Simulation summary

Within DFT-PBEsol, a 2D form of InSbS3 (on the lattice of InSbSe3) is found to have a nearest-neighbor distance averaged over all atoms of 2.662 Å, a thickness t measured between outermost atomic centres of 5.860 Å and an average distance from the S site to the atoms in its nearest-neighbour shell of 2.737 Å.